{"formula": "cyclo[CH2CHCHCHCHCH] adsorbed on Ru/Si-terminated CsCl-type RuSi(110) precovered with 14.4 Si per nm²", "case": "surface cell area 0.97 nm²", "xc": "rev-vdW-DF2", "minimum adsorbate–surface C–Si distance [Å]": 1.91, "largest C-C bond length inside the adsorbate [Å]": 1.53}